DFT results

[optB88-vdW//rev-vdW-DF2] Al–CH3 bond cleavage in adsorbed Al(CH3) to give adsorbed fragments on Mo(111) (remark: the same calculation in rev-vdW-DF2 missed its lab check): forward activation barrier from the adsorbed reactant = 0.21 eV
[PBE0-D3(BJ)//ωB97X-D3(BJ)] the gas-phase dissociative ionization e⁻ + NiClBr → NiBr⁺ + Cl + 2 e⁻ (remark: not checked against measurements; a ground state's spin is unsure): thermodynamic energy threshold E_thr at 0 K = 12.64 eV
[transition-state theory with Eckart tunneling on PBE0-D3(BJ)//ωB97X-D3(BJ)] the gas-phase reaction CH3C(O)OH + Si(OCH3)(OSiH3)3 → Si(OH)(OSiH3)3 + CH3OC(CH3)O, second reactant: a molecular model of a methoxy group; surface modeled: silica (remark: not checked against measurements): log10 k_HPL at 100 °C (k in cm³/molecule/s) = -50.8, log10 k_HPL at 200 °C (k in cm³/molecule/s) = -43.5, log10 k_HPL at 300 °C (k in cm³/molecule/s) = -38.7, log10 k_HPL at 400 °C (k in cm³/molecule/s) = -35.3
[PBEsol + defect scattering theory] CoSi (space group P213), vacant Si site (VSi) (remark: not checked against measurements; only the initial slope, as a whole at.% may add far less; may not be converged with the cell's size; it's magnetic in only some functionals): dilute-limit defect resistivity per at.% = 2070 μΩ cm per at.%
[transition-state theory with Eckart tunneling on ωB97M-V//ωB97X-D3(BJ)] the gas-phase insertion SiH4 + SiH2 → Si2H6 (remark: this method missed its lab check on rates; part of the path wasn't followed, so the barrier may be higher; overstated, as the saddle lies below the reactants; may be far slower at low pressure): log10 k_HPL at 100 °C (k in cm³/molecule/s) = -9.3, log10 k_HPL at 200 °C (k in cm³/molecule/s) = -9.3, log10 k_HPL at 300 °C (k in cm³/molecule/s) = -9.5, log10 k_HPL at 400 °C (k in cm³/molecule/s) = -9.7
[r²SCAN] tetragonal P42/nmc Hf0.5Zr0.5O2 with Ba substituting 6.25% of the cation sites and charge-compensating vacancies on 3.12% of the O sites, on a (111) polar-phase template at +2% epitaxial strain, in its own energetically favored orientation, one Hf15Zr15Ba2O62 quasirandom configuration (remark: the same calculation in r2SCAN+rVV10 missed its lab check; the tetragonal cell is distorted, and is tetragonal only on average): ⟨ε^S⟩, static relative permittivity = 44.6, out-of-plane static permittivity at fixed strain, fourfold axis about 55° from the film normal = 30.7, smallest eigenvalue of the static εr tensor at zero strain change = 25.3, intermediate principal clamped static permittivity ε^S = 29.1, largest eigenvalue of the static dielectric tensor at fixed strain = 79.3
[DFT-LDA] wurtzite-structure Al0.83Sc0.17N with 33.3% of its cation sites occupied by Ga, stress-free, Al24Ga16Sc8N48 SQS supercell, one configuration (remark: the same calculation in r2SCAN+rVV10 missed its lab check): kt² = 8.5 %
[transition-state theory on ωB97M-V] gas-phase reaction AsH2Br → AsH + HBr (remark: not checked against measurements; spin-contaminated; the products need a change of spin): decadic logarithm of k∞ in s⁻¹ at a temperature of 200 °C = -11.3, decadic logarithm of k∞ in s⁻¹ at a temperature of 300 °C = -6.8, decadic logarithm of k∞ in s⁻¹ at a temperature of 400 °C = -3.6
[LAK with a full core hole on r²SCAN geometries] amorphous In-Ga mixed oxide with a molar In-to-Ga ratio of 3:1, O atom (of a hydroxyl; neighbours In at 2.13 Å (which has 6 O), Ga at 2.20 Å (5 O), In at 2.25 Å (5 O); H at 0.972 Å; 0.97 Å from the defect) at interstitial H (charge +1; as a hydroxyl; nearest metals In at 2.8 Å, Ga at 2.9 Å, In at 2.9 Å, In at 3.1 Å and In at 3.1 Å) (remark: such values missed their lab check; a learned potential made the glass; includes a lasting rearrangement of the glass): O K-edge absorption onset shift relative to the same atom without the defect = 2.19 eV, O K-edge NEXAFS centroid shift referenced to the same atom without the defect = 0.83 eV
[r²SCAN+rVV10] antipolar o-Hf0.5Zr0.5O2 (Pbca) with 12.5% of cation sites occupied by In and 12.5% by Ta, stress-free, Hf12Zr12In4Ta4O64 SQS supercell, one configuration (remark: not checked against measurements): total energy relative to the ferroelectric orthorhombic phase (Pca21) = -15.7 meV per formula unit
[LAK on r²SCAN geometries] InGaZnO4 (amorphous, low density, 5.24 g/cm³), In atom (bonded to 6 O at 2.10 to 2.26 Å), melt-quench model no. 3, without defects (remark: such values missed their lab check, which had only other elements; a learned potential made the glass; the sign means little, as η is near 1): ¹¹⁵In NMR quadrupolar coupling parameter C_Q = -150 MHz
[r²SCAN+rVV10//rev-vdW-DF2] H loss from CH3O* to give HCHO* and H* on the Si-terminated (10-11) facet of hexagonal-phase MoSi2 (remark: not checked against measurements): ΔEr (each adsorbed species calculated separately) = 0.09 eV